Simulation summary

monoclinic hafnium dioxide, H at an interstitial site by DFT-r2SCAN → metastable transition level ε(0/+1) measured from the VBM 4.51 eV, metastable transition level ε(-1/0) measured from the VBM 1.98 eV